{"formula": "BaLa3SbTe3", "sg": "R3m", "xc": "r²SCAN+rVV10", "density [g/cm3]": 6.11, "decomposition energy (negative if stable) [meV/atom]": 16, "cohesive energy per atom [eV per atom]": 4.99, "DOS at EF [per eV per atom]": 0.42}
{"formula": "LiAlC", "sg": "Fddd", "xc": "r²SCAN", "density [g/cm3]": 2.46, "decomposition energy (negative if stable) [meV/atom]": 46, "cohesive energy per atom [eV per atom]": 4.45}
{"formula": "Ta3Re4Al", "sg": "I4/mmm", "xc": "GGA-PBEsol", "density [g/cm3]": 17.57, "decomposition energy (negative if stable) [meV/atom]": 69, "DOS at EF [per eV per atom]": 0.56}
{"formula": "pyrite-type platinum diarsenide", "experimental value": "density 10.58 g/cm³ (pyrite)", "xc": "r²SCAN+rVV10", "density [g/cm3]": 10.66, "decomposition energy (negative if stable) [meV/atom]": -352, "cohesive energy per atom [eV per atom]": 4.68}
{"formula": "Mg3Pd13Si2", "sg": "P4/mmm", "xc": "GGA-PBEsol", "density [g/cm3]": 9.31, "decomposition energy (negative if stable) [meV/atom]": 16, "DOS at EF [per eV per atom]": 0.73}
{"formula": "sodalite-type tetracalcium trialuminate", "experimental value": "density 2.5 g/cm³ (sodalite type, single crystal, directly measured density)", "xc": "r²SCAN", "density [g/cm3]": 2.59, "decomposition energy (negative if stable) [meV/atom]": 38, "cohesive energy per atom [eV per atom]": 6.19}
{"formula": "BaTi15C12O6", "sg": "P-31m", "xc": "r²SCAN", "density [g/cm3]": 4.66, "decomposition energy (negative if stable) [meV/atom]": 23, "cohesive energy per atom [eV per atom]": 6.98, "DOS at EF [per eV per atom]": 0.10}
{"formula": "TlGa5(OH)6F12", "sg": "P-1", "xc": "r²SCAN", "density [g/cm3]": 5.06, "decomposition energy (negative if stable) [meV/atom]": 16, "cohesive energy per atom [eV per atom]": 4.04}
{"formula": "SrLa2Cu2O7", "sg": "I4/mmm", "xc": "r²SCAN", "density [g/cm3]": 6.68, "decomposition energy (negative if stable) [meV/atom]": 13, "cohesive energy per atom [eV per atom]": 5.50}
{"formula": "KLaNb4O12", "sg": "Amm2", "xc": "r²SCAN", "density [g/cm3]": 4.96, "decomposition energy (negative if stable) [meV/atom]": 33, "cohesive energy per atom [eV per atom]": 6.61}
{"formula": "TlTe2", "sg": "I4/mcm", "xc": "r²SCAN", "density [g/cm3]": 7.22, "decomposition energy (negative if stable) [meV/atom]": 62, "cohesive energy per atom [eV per atom]": 2.34, "DOS at EF [per eV per atom]": 0.94}
{"formula": "Y2ZnSe4", "sg": "R-3m", "xc": "r²SCAN", "density [g/cm3]": 4.89, "decomposition energy (negative if stable) [meV/atom]": 39, "cohesive energy per atom [eV per atom]": 4.61}
{"formula": "MgPt3In5Te", "sg": "Fmm2", "xc": "GGA-PBEsol", "density [g/cm3]": 10.28, "decomposition energy (negative if stable) [meV/atom]": 116, "DOS at EF [per eV per atom]": 0.36}
{"formula": "Rb3AlP2", "sg": "Ibam", "xc": "r²SCAN+rVV10", "density [g/cm3]": 3.06, "decomposition energy (negative if stable) [meV/atom]": 12, "cohesive energy per atom [eV per atom]": 2.82}
{"formula": "lanthanum sulfide iodide", "sg": "Pbca", "experimental value": "density 5.18 g/cm³ (orthorhombic, X-ray density)", "xc": "r²SCAN", "density [g/cm3]": 5.08, "decomposition energy (negative if stable) [meV/atom]": 20, "cohesive energy per atom [eV per atom]": 4.92}
{"formula": "Li2Nb7O11", "sg": "P-3m1", "xc": "r²SCAN", "density [g/cm3]": 5.89, "cohesive energy per atom [eV per atom]": 6.47, "DOS at EF [per eV per atom]": 0.158}
{"formula": "ZnTa2O4", "sg": "P63/mmc", "xc": "r²SCAN", "density [g/cm3]": 9.72, "decomposition energy (negative if stable) [meV/atom]": 251, "cohesive energy per atom [eV per atom]": 6.36}
{"formula": "KNbTeO6", "sg": "P41", "xc": "r²SCAN", "density [g/cm3]": 4.34, "decomposition energy (negative if stable) [meV/atom]": -63, "cohesive energy per atom [eV per atom]": 4.99}
{"formula": "AlNbN2", "sg": "P63mc", "xc": "r²SCAN", "density [g/cm3]": 5.76, "decomposition energy (negative if stable) [meV/atom]": 249, "cohesive energy per atom [eV per atom]": 6.14}
{"formula": "Rb3LiMg4Te4Br4", "sg": "P-43m", "xc": "r²SCAN+rVV10", "density [g/cm3]": 3.50, "decomposition energy (negative if stable) [meV/atom]": 62, "cohesive energy per atom [eV per atom]": 3.11}
{"formula": "Sr7PbO8", "sg": "Fm-3m", "xc": "r²SCAN", "density [g/cm3]": 5.71, "decomposition energy (negative if stable) [meV/atom]": 14, "cohesive energy per atom [eV per atom]": 5.13}
{"formula": "Ba4Sb2O", "sg": "Pcca", "xc": "SCAN", "density [g/cm3]": 4.97}
{"formula": "La3InO6", "sg": "Ia-3", "xc": "r²SCAN", "density [g/cm3]": 6.11, "cohesive energy per atom [eV per atom]": 6.26}
{"formula": "ZrPo3", "sg": "P21/m", "xc": "r²SCAN+D4", "density [g/cm3]": 9.12, "decomposition energy (negative if stable) [meV/atom]": 9, "DOS at EF [per eV per atom]": 0.33}